First-principles data

We ran r2SCAN+rVV10 with HSE06 band edges on a bilayer with CdCl2 on top of MoTe2 and found that its electron barrier from the lower sheet into the upper is 0.157 eV.